With r2SCAN, we obtain for Ta at the Σ5 (310)[001] symmetric tilt grain boundary in fcc Cu (substituting for Cu 1.6 Å from the boundary plane, one solute atom per 0.81 nm²) (remark: this method missed its lab check) an energy of the segregated solute minus that of the solute on a substitutional site in bulk Cu of -0.35 eV.